Calculated properties

r2SCAN meta-GGA run on ordered In0.5Al0.5N (P3m1, #156), ε_[1-100] = -1.6%, uniaxial finished: elastic strain energy = 2.326 meV atom⁻¹, uniaxial stress σ (positive in tension) = -3.532 GPa
r2SCAN meta-GGA run on 4H-carborundum, -0.5% biaxial strain parallel to (10-10) finished: elastic strain energy = 0.972 meV atom⁻¹, half-trace of the in-plane stress tensor (compression negative) = -2.944 GPa
r2SCAN meta-GGA run on KAgSe (P4/nmm), +5.4% shear strain between [001] and [110] finished: elastic strain energy = 2.946 meV atom⁻¹, tangential stress = 0.674 GPa
EAM (force field) run on NiCu4 (I4/m, #87), -1.2% biaxial strain parallel to (001) finished: elastic strain energy = 1.616 meV atom⁻¹, half-trace of the in-plane stress tensor (compression negative) = -1.895 GPa
r2SCAN+D3(BJ) run on NaH2N (P-421m, #113), -0.5% biaxial strain parallel to (001) finished: elastic strain energy = 0.094 meV atom⁻¹, half-trace of the in-plane stress tensor (compression negative) = -0.323 GPa
WC run on barium zinc oxide (BaZnO2) (Cmcm, #63), -1.5% biaxial strain parallel to (001) finished: elastic strain energy = 5.513 meV atom⁻¹, half-trace of the in-plane stress tensor (compression negative) = -3.844 GPa
HSE06 hybrid DFT run on TiAg3 (P63/mmc), -2% biaxial strain in the (0001) plane (remark: doubtful) finished: elastic strain energy = 8.723 meV atom⁻¹, half-trace of the in-plane stress tensor (compression negative) = -4.244 GPa
MACE-MPA-0 (machine-learned potential) run on TaMn4Ru (F-43m, #216), +2% biaxial strain parallel to (111), zero out-of-plane strain finished: elastic strain energy = 10.79 meV atom⁻¹, half-trace of the in-plane stress tensor (compression negative) = 7.294 GPa